Relaxed structures from a DFT study of the gas-phase ligand exchange Pt(MeCp)(CH3)3 + SiCl4 → Pt(MeCp)(CH3)2Cl + SiCl3CH3

They can include metastable forms and fragments. Learned potentials proposed many of the starting structures.

The products' complex (9 C, 4 Cl, 16 H, 1 Pt and 1 Si atoms, singlet), relaxed in ωB97X-D3(BJ):
31
pbc="F F F"
Pt 0.417 0.72 -0.764
C 0.256 -3.728 0.724
H -0.095 -4.414 -0.061
H 0.976 -4.255 1.368
H 0.761 -2.861 0.272
C 1.905 1.184 -2.102
H 1.473 1.507 -3.061
H 2.554 0.315 -2.26
H 2.503 1.998 -1.668
C 0.128 -0.881 -2.015
H -0.665 -1.508 -1.583
H 1.052 -1.468 -2.093
H -0.177 -0.535 -3.014
C 0.527 2.352 2.231
H 1.301 3.119 2.086
H 1.02 1.414 2.528
H -0.135 2.672 3.051
C -0.263 2.141 0.976
C -1.267 1.103 0.795
H -1.567 0.38 1.551
C -1.777 1.203 -0.512
H -2.532 0.555 -0.957
C -1.046 2.243 -1.202
H -1.247 2.606 -2.209
C -0.175 2.869 -0.224
H 0.494 3.708 -0.412
Cl -2.067 -4.708 2.688
Si -1.161 -3.153 1.732
Cl -0.595 -1.804 3.148
Cl -2.585 -2.264 0.56
Cl 1.987 -0.512 0.426
